Compound  System  Functional  Remark  Electronic energy of the W–O bond-breaking TS with respect to the isolated reactants [kJ mol⁻¹]
W-O bond breaking by acid hydrolysis (H3O⁺, aqueous) in the WO2(OH)-OWO2OH cluster model of WO3  hydrolysis reaction, 4 additional explicit waters, etchant concentration 1 mol/L  ωB97M-V/SMD//B3LYP-D4  this method missed its lab check; the vibrations don't confirm a saddle; includes the metal's uptake of water; the metal may hold too few waters; forms with a further bridge, which can be much lower, were left out  -70.0